Ti4Ir3Zn (space group Fmmm) by r²SCAN -> average interband ε₂ between 800 and 2500 nm 43
Pt3AlO8 (space group R-3m) by r2SCAN+rVV10 -> average interband ε₂ between 800 and 2500 nm 3.2
HfZr2Ni4Ge4 (space group Immm) by r²SCAN -> average interband ε₂ between 800 and 2500 nm 32
MgZrP (space group P4/nmm) by r²SCAN -> average interband ε₂ between 800 and 2500 nm 3.2
GdAuAl4Ge2 (space group R-3m) by r²SCAN -> average interband ε₂ between 800 and 2500 nm 14
TiV3Ru4 (space group Pmmm) by r²SCAN -> average interband ε₂ between 800 and 2500 nm 35
MgPd3In2 (space group P-3m1) by r²SCAN -> average interband ε₂ between 800 and 2500 nm 8.1
La6NiRuIn2 (space group R-3) by r²SCAN -> average interband ε₂ between 800 and 2500 nm 39
Sc6SbAs2Te3 (space group C2/m) by r²SCAN -> average interband ε₂ between 800 and 2500 nm 10
Zr2TaMo (space group P4mm) by r²SCAN -> average interband ε₂ between 800 and 2500 nm 47
GaNbS2 (space group P-6m2) by r²SCAN -> average interband ε₂ between 800 and 2500 nm 26
Hg2GaCl (space group P21/m) by r2SCAN+rVV10 -> average interband ε₂ between 800 and 2500 nm 7.4
YAl3Ge3 (space group R-3) by r²SCAN -> average interband ε₂ between 800 and 2500 nm 7.5
ErRh3Si2 (space group P6/mmm) by r²SCAN -> average interband ε₂ between 800 and 2500 nm 31
Mg2ZrPt5 (space group I4/mmm) by r²SCAN -> average interband ε₂ between 800 and 2500 nm 24
YScIn2 (space group P4/mmm) by r²SCAN -> average interband ε₂ between 800 and 2500 nm 25
CaPd12Sn3 (space group P4/mmm) by r²SCAN -> average interband ε₂ between 800 and 2500 nm 46
In2Nb3S6 (space group R32) by r2SCAN+rVV10 -> average interband ε₂ between 800 and 2500 nm 3.6
Nb6NiRu5 (space group C2/m) by r²SCAN -> average interband ε₂ between 800 and 2500 nm 53
Ca7Ga3N2 (space group Cmmm) by r²SCAN -> average interband ε₂ between 800 and 2500 nm 6.4
Sc6AgGa5 (space group Cmmm) by r²SCAN -> average interband ε₂ between 800 and 2500 nm 26
AcRuOsSi2 (space group I-4m2) by r²SCAN -> average interband ε₂ between 800 and 2500 nm 18
Ti4AlAsN2 (space group P-6m2) by r²SCAN -> average interband ε₂ between 800 and 2500 nm 38
Fe2Ni2Ir (space group C2/m) by r²SCAN -> average interband ε₂ between 800 and 2500 nm 49
HfRuIn5 (space group P4/mmm) by r²SCAN -> average interband ε₂ between 800 and 2500 nm 24
Cu4Au5Al (space group P4/mmm) by r²SCAN -> average interband ε₂ between 800 and 2500 nm 35
MgNiIr4Ga2 (space group P4/mmm) by r²SCAN -> average interband ε₂ between 800 and 2500 nm 26
ScRuZn2 (space group I4/mmm) by r²SCAN -> average interband ε₂ between 800 and 2500 nm 6.7
SmPdAs (space group P63mc) by r²SCAN -> average interband ε₂ between 800 and 2500 nm 6.8
EuOsIrSi2 (space group I-4m2) by r²SCAN -> average interband ε₂ between 800 and 2500 nm 24
La3Ni2Ag2Si4 (space group Immm) by r²SCAN -> average interband ε₂ between 800 and 2500 nm 27
Hf2In2C (space group R-3m) by r²SCAN -> average interband ε₂ between 800 and 2500 nm 19